TaN [P-6m2], fluorine trapped by the nitrogen vacancy, fluorine with 6 Ta and 8 N in its coordination shell; r2SCAN; F vibrational energy ħω (lowest of three modes, frozen host lattice): 38 meV; second-lowest of the three local vibrational mode energies of F (host atoms fixed): 39 meV; ħω_max of the three F modes (fixed host): 39 meV